DFT results

Bi₂La (Cmce) by GGA-PBEsol → cell volume per atom 31.8 Å³/atom